Simulation summary

## monoclinic Li2Pb3HfS6 (C2/m)
r²SCAN results
formation energy: -1.1 eV/atom

## monoclinic Fe3Ir8 (C2/m)
r²SCAN results
formation energy: -0.1 eV/atom

## triclinic CsTl2(CO3)2 (P-1)
r²SCAN results
formation energy: -1.4 eV/atom

## Yb3Sn5 (Cmcm)
r²SCAN results
formation energy: -0.6 eV/atom

## monoclinic Cs3Pr2ErTe6 (C2/m)
r²SCAN+rVV10 results
formation energy: -1.7 eV/atom

## tetragonal Fe5Ni2Pt (I4/mmm)
r²SCAN results
formation energy: -0.1 eV/atom

## Mn3Te2Se4 (P3m1)
r²SCAN+rVV10 results
formation energy: -0.6 eV/atom

## monoclinic FrNbCl6 (C2/c)
r²SCAN+rVV10 results
formation energy: -1.8 eV/atom

## cubic LiCu3ZrSe4 (P-43m)
r²SCAN results
formation energy: -0.8 eV/atom

## Cs3LaU2O9 (P-3m1)
r²SCAN results
formation energy: -3.0 eV/atom

## tetragonal Sr4Mn3O10 (I4/mmm)
r²SCAN+U results
formation energy: -2.6 eV/atom

## monoclinic CsKAgF6 (C2)
r²SCAN results
formation energy: -2.0 eV/atom

## Y3ZrS6 (R-3)
r²SCAN results
formation energy: -2.2 eV/atom

## hexagonal Ta2GeC (P63/mmc)
r²SCAN results
formation energy: -0.5 eV/atom

## tetragonal AgSb3Te4 (I4/mmm)
r²SCAN+rVV10 results
formation energy: 0.0 eV/atom

## Rb2PtI4Cl2 (C2/m)
r²SCAN+rVV10 results
formation energy: -1.1 eV/atom